Calculated properties

| Crystal | Symmetry | Case | Theory | Result | experiment |
|---|---|---|---|---|---|
| ScSiO | C2/m, #12 | with the lattice vectors of LaSiO | optB88-vdW | mean density of states in a window of roughly ±0.2 eV centred on EF 0.303 states/eV per atom | - |
| InZrN2 | P4/mmm | on the lattice of YZrN2 | r²SCAN | mean density of states in a window of roughly ±0.2 eV centred on EF 0.290 states/eV per atom; average Fermi velocity 7.811 10⁵ m/s; Voigt–Reuss–Hill shear modulus 72.58 GPa; E_Hill 190.0 GPa; elastic tensor component C11 290.2 GPa; elastic tensor component C12 77.95 GPa | - |
| Sr4Ni3As | Pmm2, #25 | - | HSE06 | mean density of states in a window of roughly ±0.2 eV centred on EF 0.374 states/eV per atom | - |
| SrFe2Se4 | I4/m, #87 | biaxially strained by +2.4% in the (001) plane, cell otherwise fixed | PBEsol | mean density of states in a window of roughly ±0.2 eV centred on EF 0.707 states/eV per atom; near-EF spin polarization -30.26 %; maximum local spin moment 0.574 Bohr magnetons; strain energy Es 6.223 meV/atom; average in-plane stress (tensile positive) 1.961 GPa | - |
| LaCoSn6 | P4/mmm | - | HSE06 | mean density of states in a window of roughly ±0.2 eV centred on EF 0.557 states/eV per atom | - |
| Sc3S2 | R-3m, #166 | - | MGGAC | mean density of states in a window of roughly ±0.2 eV centred on EF 0.742 states/eV per atom | - |
| Nb3TiSi2Sn2 | P3m1, #156 | - | HSE06 | mean density of states in a window of roughly ±0.2 eV centred on EF 0.348 states/eV per atom | - |
| Mg6MnAs2 | P-62m, #189 | - | HSE06 | mean density of states in a window of roughly ±0.2 eV centred on EF 0.215 states/eV per atom; near-EF spin polarization -78.33 %; maximum local spin moment 4.242 Bohr magnetons | - |
| Mg2Y3Tl | P-3m1, #164 | - | LDA | mean density of states in a window of roughly ±0.2 eV centred on EF 0.939 states/eV per atom | - |
| PtCu3 | Pm-3m | +2% biaxial strain in the (110) plane | rSCAN | mean density of states in a window of roughly ±0.2 eV centred on EF 0.394 states/eV per atom | - |
| SrAlB2O6 | R-3, #148 | - | MN12-L | mean density of states in a window of roughly ±0.2 eV centred on EF 0.745 states/eV per atom | - |
| iron telluride | P6_3/mmc, #194 | - | WC | mean density of states in a window of roughly ±0.2 eV centred on EF 1.019 states/eV per atom; average Fermi velocity 3.035 10⁵ m/s; near-EF spin polarization -44.44 %; maximum local spin moment 2.298 Bohr magnetons | FeTe (P4/nmm): ordered moment 2.3 μB (for Fe, approximate) |